Computed values

F-43m BN(110) on top of Fm-3m Cu(110) | r2SCAN+rVV10 (remark: this method missed its lab check) | cross-plane DC dielectric constant of the film: 7.14
amorphous Hf2P2O9 on GaN | r2SCAN with hybrid band edges (remark: a learned potential made the glass; this method failed a lab check: barrier for electrons) | ΔE_c (Hf2P2O9 minus GaN): 3.417 eV
R3m InGaZnO4(11-20) on top of R-3m TlBiS2(01-12) | r2SCAN+rVV10 | ideal work of separation: 0.97 J/m2 | closest atomic contact across the interface: 2.30 Å | interface dipole potential step ΔV: -0.11 eV
R-3c NdAlO3(11-20)/C222_1 Y3TaO7(100) junction | r2SCAN+rVV10 with HSE06 band edges (remark: 4f levels left out) | VBO (NdAlO3 − Y3TaO7): 0.07 eV | CBO (NdAlO3 − Y3TaO7): 0.68 eV
interface between crystalline RuTc and amorphous HfSiO4 | r2SCAN with HSE06 band edges (remark: a learned potential made the glass; doubtful) | p-type SBH: 4.099 eV
ZnO(10-10) contacted by Hf2Ni | r2SCAN meta-GGA | interface energy E_int: -5.01 J/m2
Fm-3m K2Se(111) on R-3m GaGeTe(0001) | r2SCAN+rVV10 | ideal work of separation: 0.18 J/m2 | closest atomic contact across the interface: 3.49 Å | interface dipole potential step ΔV: -0.71 eV
interface between largely disordered Pt3Zr and amorphous ZrO2, with 4.5 interfacial O atoms per nm² | r2SCAN meta-GGA (remark: a learned potential made the glass) | vacuum WF of the gate electrode with the dielectric removed: 4.878 eV
Cmcm CaPtO3(001) on top of Pn-3m SiC2N4(100) | r2SCAN+rVV10 | closest atomic contact across the interface: 1.58 Å
Li as an interstitial at the interface of GaAs on Ge(110), 1.46×10¹⁴ per cm² | r2SCAN meta-GGA | interface segregation energy E_seg with respect to bulk Ge: -0.02 eV | bulk-to-interface segregation energy ΔE_seg (GaAs bulk reference): -0.08 eV | partition energy ΔE_part (GaAs − Ge): 0.06 eV
P4/mmm FeNi(100) on top of R32 Ni3Se2(01-12) | r2SCAN+rVV10 | ideal work of separation: 3.11 J/m2 | closest atomic contact across the interface: 2.41 Å | contact potential difference (CPD): -0.96 eV
I-42d AgAlS2(103) on I-42d CuGaSe2(103) | r2SCAN+rVV10 with HSE06 band edges (remark: not checked against measurements) | VBO (AgAlS2 − CuGaSe2): -1.28 eV | CBO (AgAlS2 − CuGaSe2): 0.55 eV
P4/nmm LaOF(001) on top of Fm-3m Rh(100) | r2SCAN+rVV10 (remark: this method missed its lab check) | cross-plane DC dielectric constant of the film: 10.7
O-terminated diamond(111) contacted by VAu2 | r2SCAN meta-GGA | interface energy E_int: -5.19 J/m2
P63/mmc Sr(0001) on R-3m Ba3As2O8(0001) | r2SCAN+rVV10 | closest atomic contact across the interface: 2.50 Å | interface dipole potential step ΔV: 2.57 eV
I-42d ZnSnP2(100)/I-42d ZnSnAs2(100) junction, fit 2 | r2SCAN+rVV10 with HSE06 band edges (remark: not checked against measurements) | VBO (ZnSnP2 − ZnSnAs2): -0.42 eV | CBO (ZnSnP2 − ZnSnAs2): 0.65 eV
P-6m2 ZrTe(10-11) on top of I4/mcm Ba3SiO5(112) | r2SCAN+rVV10 (remark: this method failed a lab check: work of separation) | ideal work of separation: 0.68 J/m2
R-3m CaGa2As2(11-20) on top of R-3m BaSiF6(11-20) | r2SCAN+rVV10 | ideal work of separation: 0.73 J/m2 | closest atomic contact across the interface: 2.35 Å | interface dipole potential step ΔV: 0.55 eV
I4_1/amd YSi2(103) on top of P6_3/mmc MoTe2(0001) | r2SCAN+rVV10 (remark: this method failed a lab check: work of separation) | ideal work of separation: 0.40 J/m2
crystalline HfMoC2 on amorphous ZrO2 with 7 O/nm² between them | r2SCAN meta-GGA (remark: a learned potential made the glass; this method failed its lab check) | effective workfunction Φ_eff: 3.898 eV
interstitial Na at the β-Si3N4/Si(111) interface, 1.95×10¹⁴ per cm² | r2SCAN meta-GGA (remark: another sort of site lies lower; an idealized interface; this method failed its lab check) | interface segregation energy E_seg with respect to bulk Si: -2.02 eV | dopant-induced potential step at the Si3N4/Si interface (positive when Si3N4 bands rise relative to Si): -0.28 eV
Im-3m Nb(110) contact to Cc Cu2SiSe3(010) | r2SCAN+rVV10 with HSE06 band edges (remark: this method failed a lab check: a barrier's change between two metals on one substrate) | n-type SBH: 0.58 eV | p-type SBH: 0.83 eV
SnSe2 on GeH | HSE06 with r2SCAN's spin-orbit shift (remark: unreliable, as it has next to no gap) | calculated E_g(GeH): 1.952 eV | calculated E_g(SnSe2): 1.452 eV
Pnma SrHfO3(101) on top of P6_3/mmc Ru(10-10) | r2SCAN+rVV10 (remark: this method missed its lab check) | out-of-plane high-frequency dielectric constant of the film: 4.12
interface between Re3Si and amorphous Al2O3 | r2SCAN meta-GGA (remark: a learned potential made the glass; this method failed a lab check: effective work function on HfO₂) | effective workfunction Φ_eff: 4.230 eV
Pm-3m LaPd3(100) on I-42d MgGeAs2(001) | r2SCAN+rVV10 (remark: this method failed a lab check: work of separation) | ideal work of separation: 2.73 J/m2
GaN(0001) contacted by YGa6 | r2SCAN with HSE06 band edges (remark: this method failed its lab check) | n-type SBH: 0.80 eV | p-type SBH: 2.35 eV
interface between crystalline Zr3WN4 and amorphous HfO2, with 7 interfacial O atoms per nm² | r2SCAN meta-GGA (remark: a learned potential made the glass; this method failed its lab check) | effective workfunction Φ_eff: 4.468 eV
Pnnm OsAs2(010) on top of R-3 In6WO12(11-20) | r2SCAN+rVV10 | ideal work of separation: 1.04 J/m2 | closest atomic contact across the interface: 2.35 Å | interface dipole potential step ΔV: 0.31 eV
AlAs/GaSb0.125As0.875 heterojunction, strained to GaAs (110) | HSE06 with spin–orbit coupling | CBO (GaSb0.125As0.875 − AlAs): -0.087 eV | VBO (AlAs − GaSb0.125As0.875): -0.808 eV | calculated E_g(AlAs): 1.969 eV | calculated E_g(GaSb0.125As0.875): 1.073 eV
I41/amd ZrSiO4(100) on R-3m Ba2NF(0001) | r2SCAN+rVV10 with HSE06 band edges | VBO (ZrSiO4 − Ba2NF): -4.82 eV | CBO (ZrSiO4 − Ba2NF): -0.17 eV
c-BN(110) contacted by YB12 | r2SCAN meta-GGA | interface energy E_int: 3.51 J/m2